DFT results

BeAg₂SnSe₄ in #82 / HSE06 / enthalpy of formation -0.48 eV per atom
ScTaC₂ in #166, keeping the YTaC₂ lattice / r2SCAN / average DOS within approximately ±0.2 eV of the Fermi level 0.132 states/eV per atom / ħω_p (directional average) 3.535 eV / Drude ħω_p (ab-plane component) 3.655 eV / Drude plasma energy ħω_p along the c axis 3.281 eV / orientationally averaged ρλ figure of merit 27.96 10⁻¹⁶ Ω m² / (ρλ)_ab 26.24 10⁻¹⁶ Ω m²
Al₂Si₂S₅O in #8 / LAK / cell volume per atom 17.8 A^3/atom
SrHOI in #186 / DD-r2SCANH / computed smallest valence-to-conduction band gap at the same k-point 5.945 eV
Cs₃SO₄H in #215 / r2SCAN (remark: without LO-TO splitting) / ω_max(Γ) 1076 cm^-1
YTa2Ni2 in I4/mmm / r2SCAN / length of lattice vector a 4.100 Å / lattice parameter c 10.67 Å / ρ_calc 10.52 g cm⁻³ / mean nearest-neighbour distance 2.570 Å
NSe2O in P-1, at 2 GPa / r2SCAN+D3(BJ) (remark: without LO-TO splitting) / ω_max(Γ) 850 cm^-1
Sc₂YAlO₆ in #148 / HSE06 / computed VBM–CBM gap 6.14 eV
Ba₂SrMn₂O₈ in #166 / PBEsol / B0 82 GPa
AgAlTe₂ (silver aluminium telluride) in #166, keeping the InAlTe₂ lattice / HSE12s / average DOS within approximately ±0.2 eV of the Fermi level 0.206 states/eV per atom / average band velocity magnitude at EF 4.309 10⁵ m/s
Ag₇Cu in #225 / MACE-MPA-0 (machine-learned potential) / B0 87 GPa
Ni₃Si (trinickel silicide) in #194 / r2SCAN / average DOS within approximately ±0.2 eV of the Fermi level 0.583 states/eV per atom
Na₂Ge₂O₅ (sodium digermanate) in #12, keeping the Na₂Ti₂O₅ lattice / PBEsol / frequency of the lowest Γ-point optical mode (negative values denote imaginary frequencies) -86.64 cm^-1
LaSn2 in Fd-3m, on the lattice of LaIn2 / PBEsol / electrical resistivity at 300 K 63.7 μΩ·cm
Li₂MgPbSe₄ in #82 / r2SCAN / frequency of the lowest Γ-point optical mode (negative values denote imaginary frequencies) 62.81 cm^-1
ordered Hf₀.₅Ti₀.₅Te₂ in #10, under 3 GPa / r2SCAN+D3(BJ) / cell volume per atom 26.6 A^3/atom
AlB2-type zirconium diboride, +2.25% shear, axes [112̄0] and [11̄00] / MACE-MPA-0 (machine-learned potential) (remark: without LO-TO splitting) / ω_max(Γ) 742 cm^-1
MgZn₂SeTe₂ in #156, keeping the CdZn₂SeTe₂ lattice / HSE06 / computed smallest valence-to-conduction band gap at the same k-point 1.661 eV
ordered In₀.₂₅Ga₀.₇₅P₀.₅Sb₀.₅ in #160 / r2SCAN+SOC / cell volume per atom 25.8 A^3/atom
ZnBiP in I212121 / AM05 / cell volume per atom 23.0 A^3/atom
Sr₃Al₂O₆ (tristrontium aluminate) in #139, under 6 GPa / HSE06 / length of lattice vector a 3.697 Å / lattice parameter c 19.84 Å / ρ_calc 5.056 g cm⁻³ / mean nearest-neighbour distance 2.007 Å
ordered Ta₀.₅Nb₀.₅Ni in #123 / r2SCAN / 300 K lattice-scattering resistivity in the basal plane 17.34 μΩ·cm / 300 K lattice-scattering resistivity along c 14.91 μΩ·cm / EPC constant λ 0.625 / mean free path of electrons at room temperature 4.304 nm
Li₂BeSiTe₄ in #82, under 2 GPa / HSE06 / computed VBM–CBM gap 2.11 eV
MgCu₂Ga in #123 / PBEsol / cell volume per atom 13.8 A^3/atom
Fe₄HfSi₃ in #123 / HSE06 / VRH shear modulus G 158.7 GPa / E_VRH 395.6 GPa / elastic tensor component C11 468.3 GPa / elastic tensor component C12 166.1 GPa / elastic tensor component C13 142.5 GPa / elastic tensor component C33 500.0 GPa
Zr₄GaN₃ in #221 / r2SCAN / average DOS within approximately ±0.2 eV of the Fermi level 0.359 states/eV per atom
Al₇PAs₅Sb in #160 / r2SCAN / reciprocal of the direction-averaged inverse hole effective mass 0.302 m_e
NbNi₂ in #63, biaxially strained by -0.8% in the (001) plane / r2SCAN / average DOS within approximately ±0.2 eV of the Fermi level 0.513 states/eV per atom / energy difference ΔE with respect to the unstrained lattice 2.103 meV/atom / average in-plane stress (tensile positive) -3.308 GPa
Zn2ScSn in P4/mmm / r2SCAN / cell volume per atom 18.3 A^3/atom
BaCdOSe in #186 / PBEsol / computed smallest valence-to-conduction band gap at the same k-point 1.574 eV
SrN₂ (strontium diazenide) in #15 / r2SCAN+SOC / cell volume per atom 15.2 A^3/atom
Sr₃SSe₂ in #164 / r2SCAN / reciprocal of the direction-averaged inverse hole effective mass 0.530 m_e